Simulation summary

- Co3Al2 in R-3m: PET-OMat-S (machine-learned potential) shear modulus (Hill average) 77.59 GPa, Young's modulus (Hill average) 199.8 GPa, elastic constant C11 302.5 GPa, elastic constant C12 102.9 GPa, elastic constant C13 73.69 GPa, elastic constant C33 304.5 GPa
- Cu4Ag2Al9 in C2/m: EAM (force field) shear modulus (Hill average) 35.97 GPa, Young's modulus (Hill average) 97.20 GPa, energy relative to the C2 order 0.419 meV/atom, Poisson's ratio (Hill average) 0.351, longitudinal speed of sound in a polycrystal 5.561 km/s, transverse speed of sound in a polycrystal 2.662 km/s
- GaMnHf in I4mm: DFT (PBEsol) shear modulus (Hill average) 70.83 GPa, Young's modulus (Hill average) 185.3 GPa, elastic constant C11 250.6 GPa, elastic constant C12 106.8 GPa, elastic constant C13 130.4 GPa, elastic constant C33 212.4 GPa
- NbSrNO2 in P4mm: PET-MAD-S 1.6 (machine-learned potential) shear modulus (Hill average) 60.76 GPa, Young's modulus (Hill average) 152.7 GPa, energy relative to the Ima2 structure 8.190 meV/atom, Poisson's ratio (Hill average) 0.257, longitudinal speed of sound in a polycrystal 5.851 km/s, transverse speed of sound in a polycrystal 3.347 km/s
- InPt7 in Fm-3m: MACE-MPA-0 (machine-learned potential) shear modulus (Hill average) 53.20 GPa, Young's modulus (Hill average) 147.8 GPa, elastic constant C11 269.0 GPa, elastic constant C12 199.4 GPa, elastic constant C44 70.77 GPa, Poisson's ratio (Hill average) 0.389
- V3MnIr4 in Cmmm: PET-OMat-S (machine-learned potential) shear modulus (Hill average) 120.4 GPa, Young's modulus (Hill average) 303.1 GPa, Poisson's ratio (Hill average) 0.259, longitudinal speed of sound in a polycrystal 4.997 km/s, transverse speed of sound in a polycrystal 2.850 km/s, elastic Debye temperature 394.3 K
- TlKBr2 in R-3m: SevenNet-0 (machine-learned potential) shear modulus (Hill average) 6.01 GPa, Young's modulus (Hill average) 15.57 GPa, elastic constant C11 19.78 GPa, elastic constant C12 8.08 GPa, elastic constant C13 10.10 GPa, elastic constant C33 18.51 GPa
- SnTiSe4O12 in P-1: MACE-MPA-0 (machine-learned potential) shear modulus (Hill average) 18.57 GPa, Young's modulus (Hill average) 47.61 GPa, Poisson's ratio (Hill average) 0.282, longitudinal speed of sound in a polycrystal 3.916 km/s, transverse speed of sound in a polycrystal 2.159 km/s, elastic Debye temperature 286.6 K
- TaCu in R-3m: ADP (force field) (remark: doubtful: it relaxed to a cell whose proportions differ from the given one's by over 8%) shear modulus (Hill average) 60.88 GPa, Young's modulus (Hill average) 165.6 GPa, energy relative to the CsCl type structure 147.4 meV/atom, Poisson's ratio (Hill average) 0.360, longitudinal speed of sound in a polycrystal 4.684 km/s, transverse speed of sound in a polycrystal 2.193 km/s
- ZnCoRhTa in F-43m: PET-OMat-S (machine-learned potential) (remark: doubtful: the cell is unstable against strain in DFT) shear modulus (Hill average) 51.40 GPa, Young's modulus (Hill average) 141.9 GPa, elastic constant C11 221.5 GPa, elastic constant C12 184.9 GPa, elastic constant C44 99.40 GPa, Poisson's ratio (Hill average) 0.380
- Mo3Ba6O14 in P3: SevenNet-l3i5 (machine-learned potential) shear modulus (Hill average) 15.04 GPa, Young's modulus (Hill average) 40.04 GPa, elastic constant C11 59.91 GPa, elastic constant C12 30.23 GPa, elastic constant C13 32.58 GPa, elastic constant C33 46.40 GPa
- SrSbAsO6 in P-31m: DFT (PBEsol) shear modulus (Hill average) 52.35 GPa, Young's modulus (Hill average) 135.0 GPa, highest zone-centre vibration of the computed cell 715.9 cm⁻¹, median energy of the optical transitions 9.261 eV, energy relative to the P312 order 25.23 meV/atom, Poisson's ratio (Hill average) 0.290
- Pd5ScGe2 in Immm: PET-OMat-S (machine-learned potential) shear modulus (Hill average) 30.94 GPa, Young's modulus (Hill average) 85.91 GPa, Poisson's ratio (Hill average) 0.388, longitudinal speed of sound in a polycrystal 4.363 km/s, transverse speed of sound in a polycrystal 1.865 km/s, elastic Debye temperature 244.8 K
- Ba4SbTe2I in P2: PET-OMat-S (machine-learned potential) shear modulus (Hill average) 13.92 GPa, Young's modulus (Hill average) 34.93 GPa, highest zone-centre vibration of the computed cell 118.6 cm⁻¹, energy relative to the I4/mmm order -4.093 meV/atom, Poisson's ratio (Hill average) 0.255, longitudinal speed of sound in a polycrystal 2.966 km/s
- Mg2MoN3 in C2/c: SevenNet-l3i5 (machine-learned potential) shear modulus (Hill average) 44.34 GPa, Young's modulus (Hill average) 118.5 GPa, Poisson's ratio (Hill average) 0.336, longitudinal speed of sound in a polycrystal 6.457 km/s, transverse speed of sound in a polycrystal 3.209 km/s, elastic Debye temperature 468.4 K
- AlZn7Ba2 in P-4m2: PET-OMat-S (machine-learned potential) shear modulus (Hill average) 14.55 GPa, Young's modulus (Hill average) 38.77 GPa, elastic constant C11 61.26 GPa, elastic constant C12 24.75 GPa, elastic constant C13 32.68 GPa, elastic constant C33 45.86 GPa
- IrTaTi2 in Ama2: PET-MAD-S 1.6 (machine-learned potential) shear modulus (Hill average) 67.23 GPa, Young's modulus (Hill average) 177.8 GPa, Poisson's ratio (Hill average) 0.323, longitudinal speed of sound in a polycrystal 4.607 km/s, transverse speed of sound in a polycrystal 2.358 km/s, elastic Debye temperature 311.5 K
- Au2Se in P-3m1: MACE-MPA-0 (machine-learned potential) shear modulus (Hill average) 19.93 GPa, Young's modulus (Hill average) 55.80 GPa, elastic constant C11 116.8 GPa, elastic constant C12 71.31 GPa, elastic constant C13 87.58 GPa, elastic constant C33 109.7 GPa
- Cs2CdTiO4 in I-4: DFT (PBEsol) shear modulus (Hill average) 11.60 GPa, Young's modulus (Hill average) 32.17 GPa, elastic constant C11 94.14 GPa, elastic constant C12 29.80 GPa, elastic constant C13 43.60 GPa
- PdIrScB2 in I-4m2: MACE-MPA-0 (machine-learned potential) shear modulus (Hill average) 77.29 GPa, Young's modulus (Hill average) 205.1 GPa, elastic constant C11 277.8 GPa, elastic constant C12 177.0 GPa, elastic constant C13 151.5 GPa, elastic constant C33 264.7 GPa
- Ag2MgBaAs2O8 in P-3: N12 shear modulus (Hill average) 38.31 GPa, Young's modulus (Hill average) 100.7 GPa, elastic constant C11 160.3 GPa, elastic constant C12 82.43 GPa, elastic constant C13 50.49 GPa
- Al2LuMg3N3O3 in C2/m: r2SCAN meta-GGA shear modulus (Hill average) 144.8 GPa, Young's modulus (Hill average) 347.1 GPa, Poisson's ratio (Hill average) 0.198, longitudinal speed of sound in a polycrystal 8.349 km/s, transverse speed of sound in a polycrystal 5.123 km/s
- Zn4MgSSe4 in R3m: MACE-MPA-0 (machine-learned potential) shear modulus (Hill average) 24.58 GPa, Young's modulus (Hill average) 64.29 GPa, elastic constant C11 95.22 GPa, elastic constant C12 38.54 GPa, elastic constant C13 32.04 GPa, elastic constant C33 105.9 GPa
- V4Cu5O12 in C2/c: MACE-MPA-0 (machine-learned potential) shear modulus (Hill average) 35.71 GPa, Young's modulus (Hill average) 98.51 GPa, Poisson's ratio (Hill average) 0.379, longitudinal speed of sound in a polycrystal 5.961 km/s, transverse speed of sound in a polycrystal 2.630 km/s, elastic Debye temperature 398.3 K